Simulation summary

Formula  Symmetry  Case  Functional  Remark  Result
W  Pm-3n  Rh on W's site, the lowest of the inequivalent sites  r2SCAN  not checked against measurements  dissolution energy of Rh, referenced to bulk Rh -0.05 eV
bixbyite In2O3  Ia-3  Ga on In's site next to Si on In's site, charge +1, C1 symmetry, local vibrational mode: the 2nd highest of 4 found about its light atoms, mainly a stretch of O-Si  r2SCAN  -  kinetic energy distribution (KED) fraction for the most strongly contributing of 3 O atoms located 1.70 Å from the defect Si 0.53; proportion of the vibrational mode's kinetic energy localised on the silicon of the defect 0.31; fraction of the mode's kinetic energy on an O atom 1.70 Å from the defect's Si (2nd largest fraction among 3 such atoms) 0.05; fractional contribution to the mode's kinetic energy from the 3rd largest contributor of 3 oxygen atoms 1.70 Å from the defect's silicon 0.02; angle between ⟨110⟩ and the displacement of the defect Si atom 22 degrees
ordered Hf₀.₅Zr₀.₅O₂  Pc  C(O)–Sr(Hf) pair, polar orthorhombic phase, Hf and Zr in alternate (001) planes, charge +1, spin 1/2, on the O site with 2 Hf and 2 Zr at a mean 2.19 Å, about C1 symmetry, nucleus: O with 1 Hf at 2.06 Å, 2 Zr at 2.11 to 2.26 Å and 1 Sr at 2.45 Å, 2.78 Å from the atom with the most spin  PBEsol on HSE06 geometries  this charge is never the stable one  isotropic part of the ¹⁷O hyperfine tensor -13.7 MHz; anisotropic part b of the ¹⁷O hyperfine interaction (A∥ = a_iso + 2b) -5.55 MHz; Voronoi spin population of the atom 0.040 electrons
amorphous oxide of In and Zn in the atomic ratio 2:1  -  In atom (bonded to 5 O; 3.27 Å from the defect) at an O vacancy with one H 2.8 Å away (charge -1; as H on metal; the missing O was bonded to 3 In; the metals nearest to the vacant site are In at 1.4 Å, Zn at 2.0 Å, Zn at 2.4 Å, In at 2.5 Å and Zn at 3.2 Å)  r2SCAN  such values missed their lab check, which had only other elements; a learned potential made the glass; the structure isn't a minimum in HSE06; it may ionize in a larger cell; metals trap two of the electrons, and in HSE06 such forms are almost never as stable as charge +1; the sign means little, as η is near 1  ¹¹⁵In quadrupolar coupling constant C_Q 185 MHz; EFG asymmetry parameter η 1
amorphous oxide of Ga and Zn in the atomic ratio 5:1  -  O atom (bonded to 3 Ga; 3.64 Å from the defect) at an O vacancy holding two H (charge +2; as one H on metal and a hydroxyl; the missing O was bonded to 2 Ga and 1 Zn; nearest metals Ga at 1.8 Å, Ga at 2.1 Å, Zn at 2.5 Å, Ga at 2.9 Å and Ga at 3.1 Å)  HSE06 on r2SCAN geometries  such values missed their lab check; a learned potential made the glass  ¹⁷O quadrupolar coupling constant C_Q 5.68 MHz
elemental silicon (Si)  -  Caᵢ, total magnetic moment 0 μB for q = +2 and 1 μB for q = +1  r2SCAN  other motions may carry the capture; depends on the cell's size; from an extrapolated curve; such barriers missed their lab check, and real ones can be far lower  electron capture barrier from Marcus theory (initial charge state +2) 0.70 eV
monoclinic HfO2  P21/c  vacancy of O next to a vacancy of O, on the O site with 4 Hf neighbours at a mean 2.20 Å and the O site with 4 Hf neighbours at a mean 2.20 Å, net spin 1 μB at charge -1 and 0 μB at charge -2  DD-r2SCAN + one-dimensional multiphonon theory with HSE06 coupling  the spin is unsure; a lower electronic state was found; other routes probably dominate; such values missed their lab check badly, and real capture can be far faster  direct non-radiative multiphonon capture cross-section for electrons at 300 K, defect initially in charge state -1 1.5e-19 cm²
bare WC(0001), ending in W  -  ordered monolayer of the thiol C8H18S (R-SH → RS* + ½ H2, R = octyl), 4.55 molecules per nm², 1 per cell  BEEF-vdW on rev-vdW-DF2 geometries  not checked against measurements  reaction energy per molecule relative to the uncoated surface and gas-phase molecules (negative = favorable) -2.49 eV; work function of the bare surface 5.09 eV